rev-vdW-DF2 gives SiH3SiH2SiH2 on Si-terminated tetragonal WSi2(112) with 14.5 preadsorbed F atoms per nm² (periodic surface cell of 1.24 square nanometres) (remark: the surface itself rearranges; the layer rearranges into a higher form than its reference, and a lower one may exist; the layer has a lower arrangement that the search missed; may include a further rebuilding of the surface) a minimum Si(ads)-Si(surf) bond distance of 2.35 Å, a maximum Si-H bond length within the adsorbate of 1.50 Å and an intramolecular Si–Si bond length of the adsorbed species of 2.35 Å.
rev-vdW-DF2 predicts that SiH2Cl adsorbed on Cl-precovered (8.7 nm⁻²) Si-terminated NiSi2(111) (periodic surface cell of 1.15 square nanometres) (remark: the surface itself rearranges; the layer rearranges into a higher form than its reference, and a lower one may exist) has a minimum Si(ads)-Si(surf) bond distance of 2.40 Å, an internal Si-H bond length of the adsorbate of 1.48 Å and an internal Si-Cl bond length of the adsorbate of 2.06 Å.